monoclinic stannic selenide in P2_1/c, monoclinic
functional: r²SCAN+rVV10
ΔEf: -0.4 eV per atom
expt.: SnSe2 (P-3m1): formation enthalpy = -124.7 kJ/mol (298 K)